DFT results

Formula & Case & Method & Remark & Adsorption energy before reaction (negative if bound) [eV] & ΔE from the separated reactants to the product [eV] \\
\hline
Si(100)-(2×1) passivated with one H per dimer atom (two per dimer) & etch step (*Ge)(*Si)(*SiH)SiH + HCl(g) → (*Si)(*SiH)SiHCl + *GeH (HCl breaking the Si-Ge back bond; Ge in place of one of the site's Si neighbours), 1.18 nm² surface cell & RPBE//r2SCAN+rVV10 & not checked against measurements & 0.14 & 0.37 \\